DFT results

Task: estimate the r²SCAN result for Ta2RuNi5 (Cmmm).
Answer: average volume per atom 12 Å³ per atom

Q: What does r²SCAN give for orthorhombic Sc6SiZn5 (Cmmm, #65)?
A: The average volume per atom is 18 Å³ per atom.

Q: What does PBEsol give for orthorhombic IrNiZr (Imma, #74)?
A: The average volume per atom is 15 Å³ per atom.

Q: What does HSE06 give for trigonal BaCo2F6 (P-31m, #162)?
A: The average volume per atom is 16 Å³ per atom.

Task: estimate the PBEsol result for orthorhombic S2SeSr8Te5 (Immm, #71).
Answer: average volume per atom 33 Å³ per atom

Task: estimate the HISS result for V12AlSn3 (Fm-3).
Answer: average volume per atom 14 Å³ per atom

Task: estimate the r²SCAN result for TaNbCr3Ni (P2/m) (remark: doubtful: the cells may be in different spin or electronic states, so their differences needn't come from the stated change).
Answer: average volume per atom 13 Å³ per atom

Task: estimate the PET-OMat-S (machine-learned potential) result for trigonal CdPb2Te3 (P-3m1, #164).
Answer: average volume per atom 33 Å³ per atom

Task: estimate the r²SCAN result for monoclinic As4MoNb (P2/m, #10).
Answer: average volume per atom 18 Å³ per atom

Task: estimate the HSE06 result for monoclinic CdCu4Ge2S2Se6Zn (Cm, #8).
Answer: average volume per atom 22 Å³ per atom

Q: What does PET-OMat-S (machine-learned potential) give for trigonal Cd2S5TeZn4 (P3, #143)?
A: The average volume per atom is 23 Å³ per atom.

Task: estimate the PET-OMat-S+D3(BJ) (machine-learned potential) result for triclinic Cu3Na3P2S6Se2 (P1, #1).
Answer: average volume per atom 20 Å³ per atom

Task: estimate the r2SCAN+D3(BJ)-ATM result for trigonal C2MoV (P-3m1, #164).
Answer: average volume per atom 10 Å³ per atom

Q: What does EAM (force field) give for orthorhombic Cu2Mo2NiPt6W (Amm2, #38)?
A: The average volume per atom is 14 Å³ per atom.

Task: estimate the PBEsol result for orthorhombic C4CrMo3 (Imm2, #44).
Answer: average volume per atom 10 Å³ per atom

Task: estimate the PBEsol result for tetragonal Cl5Cs2In (I4mm, #107).
Answer: average volume per atom 35 Å³ per atom